Calculated properties

HSE gives C12H11ClFeO (space group P21) a computed smallest direct gap of 3.96 eV and a computed energy gap including spin-orbit interaction of 3.91 eV.